gas-phase reaction Al(CH3CH(CH3)O)Cl2 → Al(CH3CH(CH3)O)Cl + Cl
functional: CCSD(T)//PBE0-D3(BJ)
remark: not checked against measurements
enthalpy of reaction at 298 K: 486.4 kJ/mol

wurtzite-type Al0.75Sc0.25N with magnesium substituted on 8.33% and silicon on 8.33% of the cation sites, fully relaxed Al28Sc12Si4Mg4N48 supercell, one special quasi-random structure
functional: r2SCAN+rVV10
effective coordination of Al atoms: 3.9
average bond length of Al: 1.897 Å
effective coordination of Si atoms: 3.9
average bond length of Si: 1.778 Å
effective coordination of Sc atoms: 4.0
average bond length of Sc: 2.077 Å

rutile TiO2 supercell (8 formula units) containing 1 oxygen vacancy and 2 Al substituting for Ti, most energetically favorable configuration examined, (100) film epitaxially constrained to the RuO2 lattice, symmetry P1
functional: PBEsol
remark: not checked against measurements; functionals give different space groups
lowest Γ-point optical phonon frequency (23-atom cell, no LO-TO splitting): 57 cm^-1
maximum optical phonon frequency at Γ (23-atom cell, LO–TO splitting neglected): 844 cm^-1

reaction HCl* + O* → OH* + Cl* on Ir(111)
functional: RPBE//rev-vdW-DF2
activation barrier from reactants adsorbed at infinite separation: 0.15 eV